Computed values

Within DFT-r2SCAN, TlLaW2O8 (thallium lanthanum tungsten oxide) (space group C2/m) is found to have a conduction-band effective mass of 5.80 mₑ.

Zn2AlCr3S8 (zinc aluminum chromium sulfide) (space group R-3m) was studied in DFT-r2SCAN, where its conduction-band effective mass equals 0.79 mₑ.

Within r2SCAN+U, MgMn2SnO6 (space group R3) is found to have a conduction-band effective mass of 1.50 mₑ.

BiAlO3 (bismuth aluminum oxide) (space group P21/c) was studied in DFT-r2SCAN, where its conduction-band effective mass equals 0.92 mₑ.